DFT-PBEsol gives La₄FeCuCo₂Ge₈ in #8 (-4.5% (001) biaxial strain, out-of-plane dimension fixed) a density of states N(E) averaged over approximately EF ± 0.4 eV of 0.529 states/eV per atom, a strain energy of 60.52 meV atom⁻¹ and an average in-plane stress (tensile positive) of -12.73 GPa. HSE06+D3 gives Ca2PbCl6 in P-31m (P-31m order with 67% unlike pairs) a calculated E_gap of 5.10 eV. DFT-PBEsol predicts that Pd2TeSeS2 in P1 (-1% biaxial strain in the (001) plane) (remark: doubtful: the gap is so narrow that the bands may be crossed or inverted) has a calculated direct gap Eg,dir of 0.566 eV. HLE17 predicts that Ba3CaPb2O8 in P-3m1 (remark: doubtful) has a hole conductivity effective mass (directional harmonic mean) of 1.518 m_e. DFT-r2SCAN gives CuBSSe in #9 (at a pressure of 12 GPa) a volume of 14.1 Å³/atom. DFT-PBEsol gives K₂FeRuO₆ in #160 (uniaxial strain ∥ [0001]: -1.5%) a volume of 13.2 Å³/atom. vdW-DF3-opt2 predicts that BaLaTi₂N₅ in #123 has a density of states N(E) averaged over approximately EF ± 0.2 eV of 0.618 states/eV per atom. mBEEF predicts that Fe₅Co₂ in #12 (uniaxial strain ∥ [010]: +3%) has a density of states N(E) averaged over approximately EF ± 0.2 eV of 0.398 states/eV per atom, a spin polarisation near the Fermi level of -30.50 % and a maximum spin magnetic moment on a single atom of 2.711 μ_B.